DFT results

monoclinic Sr2AlGe in P21/m by r²SCAN → interband imaginary permittivity ε″ at 0.5 eV 3.6, interband imaginary permittivity ε″ at 0.75 eV 7.4, interband imaginary permittivity ε″ at 1 eV 9.5, interband imaginary permittivity ε″ at 1.25 eV 10, interband imaginary permittivity ε″ at 1.5 eV 13, interband imaginary permittivity ε″ at 2 eV 15
tetragonal SrPd4Sn6 in I-42m by r²SCAN → interband imaginary permittivity ε″ at 0.5 eV 105, interband imaginary permittivity ε″ at 0.75 eV 56, interband imaginary permittivity ε″ at 1 eV 37, interband imaginary permittivity ε″ at 1.25 eV 26, interband imaginary permittivity ε″ at 1.5 eV 28, interband imaginary permittivity ε″ at 2 eV 22
orthorhombic TiPd6Au5 in Cmmm by r²SCAN → interband imaginary permittivity ε″ at 0.5 eV 66, interband imaginary permittivity ε″ at 0.75 eV 48, interband imaginary permittivity ε″ at 1 eV 40, interband imaginary permittivity ε″ at 1.25 eV 40, interband imaginary permittivity ε″ at 1.5 eV 43, interband imaginary permittivity ε″ at 2 eV 28
rhombohedral BaSrMgRh in R3m by r2SCAN+rVV10 → interband imaginary permittivity ε″ at 3 eV 6.6, interband imaginary permittivity ε″ at 5 eV 2.3
monoclinic CoNi2As4 in C2/m by r²SCAN → interband imaginary permittivity ε″ at 0.5 eV 42, interband imaginary permittivity ε″ at 0.75 eV 52, interband imaginary permittivity ε″ at 1 eV 39, interband imaginary permittivity ε″ at 1.25 eV 33, interband imaginary permittivity ε″ at 1.5 eV 32, interband imaginary permittivity ε″ at 2 eV 22
monoclinic ZrNbSe4 in P2/m by r2SCAN+rVV10 → interband imaginary permittivity ε″ at 0.5 eV 3.5, interband imaginary permittivity ε″ at 0.75 eV 7.7, interband imaginary permittivity ε″ at 1 eV 9.8, interband imaginary permittivity ε″ at 1.25 eV 11, interband imaginary permittivity ε″ at 1.5 eV 12, interband imaginary permittivity ε″ at 2 eV 7.5
cubic SrPd4Si12 in Im-3 by r²SCAN → interband imaginary permittivity ε″ at 3 eV 18, interband imaginary permittivity ε″ at 5 eV 7.4
orthorhombic CaMg4 in Immm by r²SCAN → interband imaginary permittivity ε″ at 3 eV 4.0, interband imaginary permittivity ε″ at 5 eV 1.5
Sr2PtCuP2 in P-6m2 by r²SCAN → interband imaginary permittivity ε″ at 0.5 eV 7.1, interband imaginary permittivity ε″ at 0.75 eV 0.48, interband imaginary permittivity ε″ at 1 eV 4.7, interband imaginary permittivity ε″ at 1.25 eV 15, interband imaginary permittivity ε″ at 1.5 eV 16, interband imaginary permittivity ε″ at 2 eV 6.1
PbSn2As2 in R-3m by r2SCAN+rVV10 → interband imaginary permittivity ε″ at 0.5 eV 26, interband imaginary permittivity ε″ at 0.75 eV 26, interband imaginary permittivity ε″ at 1 eV 36, interband imaginary permittivity ε″ at 1.25 eV 57, interband imaginary permittivity ε″ at 1.5 eV 71, interband imaginary permittivity ε″ at 2 eV 56
Ta4Nb3Zn in P4/mmm by r²SCAN → interband imaginary permittivity ε″ at 3 eV 17, interband imaginary permittivity ε″ at 5 eV 16
hexagonal YNi6Ge4 in P-6m2 by r²SCAN → interband imaginary permittivity ε″ at 3 eV 13, interband imaginary permittivity ε″ at 5 eV 10
tetragonal YbNi4As2 in P42/mnm by r²SCAN → interband imaginary permittivity ε″ at 0.5 eV 105, interband imaginary permittivity ε″ at 0.75 eV 51, interband imaginary permittivity ε″ at 1 eV 31, interband imaginary permittivity ε″ at 1.25 eV 24, interband imaginary permittivity ε″ at 1.5 eV 17, interband imaginary permittivity ε″ at 2 eV 15
rhombohedral InTeS2 in R-3m by r2SCAN+rVV10 → interband imaginary permittivity ε″ at 0.5 eV 0.81, interband imaginary permittivity ε″ at 0.75 eV 1.7, interband imaginary permittivity ε″ at 1 eV 6.4, interband imaginary permittivity ε″ at 1.25 eV 7.2, interband imaginary permittivity ε″ at 1.5 eV 6.4, interband imaginary permittivity ε″ at 2 eV 3.0
orthorhombic TiAu4Al in Cmmm by r²SCAN → interband imaginary permittivity ε″ at 3 eV 20, interband imaginary permittivity ε″ at 5 eV 9.5
tetragonal HfZr3Rh4 in P4/mmm by r²SCAN → interband imaginary permittivity ε″ at 0.5 eV 41, interband imaginary permittivity ε″ at 0.75 eV 26, interband imaginary permittivity ε″ at 1 eV 20, interband imaginary permittivity ε″ at 1.25 eV 15, interband imaginary permittivity ε″ at 1.5 eV 12, interband imaginary permittivity ε″ at 2 eV 9.3